{"compound": "the gas-phase oxidative addition Ir(CH2CHCH2)(CO)3 + N2H4 → Ir(CH2CHCH2)(NH2)2(CO)3", "method": "ωB97X-D3(BJ)", "N···N separation in the product (cleaved bond) [Å]": 2.78, "product Mayer bond order (MBO) for the broken N–N bond": 0.00, "length of the shorter newly formed Ir–N bond in the product [Å]": 2.06, "product Ir-N Mayer bond order, shorter of the new bonds": 0.90, "interatomic distance of the longer new Ir-N bond in the product [Å]": 2.07, "product Ir-N Mayer bond order, longer of the new bonds": 0.81}